{"formula": "orthorhombic LiMnC", "sg": "Pbcm, orthorhombic", "case": "double counting: fixed, bands: pbesol, kelvin: 600", "xc": "PBEsol+DMFT at 600 K with a fixed double counting, paramagnetic", "DMFT gap in the paramagnetic phase [eV]": 0.0, "DMFT mass renormalization": 2.52, "electronic specific heat coefficient γ per formula unit from dynamical mean-field theory [mJ/(mol K²)]": 23.1, "largest long-lived local moment along one axis in paramagnetic DMFT [μB]": 1.07, "largest instantaneous local magnetic moment along one axis from DMFT [μB]": 2.18}
{"formula": "Sc2CHF", "sg": "R-3m", "xc": "HSE06", "theoretical smallest direct gap [eV]": 1.91}
{"formula": "hexagonal Zr7B3", "sg": "P63mc, hexagonal", "xc": "r2SCAN", "crystallographic density D_x [g/cm3]": 6.29, "energy above the lowest-energy combination of other phases [meV atom⁻¹]": 146, "energy of cohesion [eV per atom]": 6.17, "density of states at the Fermi energy [per eV per atom]": 0.41}
{"formula": "orthorhombic RhPdSn", "sg": "Pnma, orthorhombic", "xc": "r2SCAN+DMFT at 600 K with a fixed double counting", "DMFT magnetic-ion character of the band-edge states (lesser of the two edge values, 0 if there is no gap or a broad band defines it) [%]": 0.00}